Compound & Space group & System & Functional & Remark & A_iso(⁴³Ca) [MHz] & Anisotropic ⁴³Ca hyperfine constant b (A∥ = a + 2b) [MHz] \\
\hline
monoclinic hafnia & P2_1/c, No. 14 & Ca_Hf–W_Hf pair, charge -2, spin 1, about C1 symmetry, nucleus: Ca with 7 O at 2.20 to 2.42 Å, part of the defect, 3.29 Å from the atom with the most spin & PBEsol on HSE06 geometries & the isotropic part lacks core polarization & -0.92 & -0.16 \\
wurtzite AlN & P63mc & Ca on Al's site next to interstitial H, charge -1, spin 1/2, about Cs symmetry, nucleus: Ca with 4 N at 2.19 to 2.24 Å and 1 H at 2.27 Å, part of the defect, 2.27 Å from the atom with the most spin & PBEsol on HSE06 geometries & this charge is never the stable one; the isotropic part lacks core polarization & 0.27 & 0.06 \\
cubic Y2O3 & Ia-3 & Ca on Y's site next to Si on Y's site, charge -1, spin 1/2, on the Y site with 6 O at a mean 2.28 Å and the Y site with 6 O at a mean 2.28 Å, about C1 symmetry, nucleus: Ca with 6 O at 2.27 to 2.71 Å, part of the defect, 6.62 Å from the atom with the most spin & DD-PBE0 on HSE06 geometries & this charge is never the stable one; the isotropic part lacks core polarization & -0.34 & -0.02 \\
alpha-aluminum oxide & - & Ca_Al defect, charge 0, spin 1/2, about C1 symmetry, nucleus: Ca with 6 O at 2.08 to 2.31 Å, part of the defect, 2.15 Å from the atom with the most spin & r2SCAN on HSE06 geometries & the isotropic part lacks core polarization & -9.06 & -4.18 \\
beta-Ga2O3 & C2/m & Ca on Ga's site next to Si on Ga's site, charge +1, spin 1/2, on the Ga site with 4 O at a mean 1.84 Å and the Ga site with 6 O at a mean 2.00 Å, about C1 symmetry, nucleus: Ca with 6 O at 2.18 to 2.32 Å, part of the defect, 2.32 Å from the atom with the most spin & DD-PBE0 on HSE06 geometries & the isotropic part lacks core polarization & 2.44 & -0.28 \\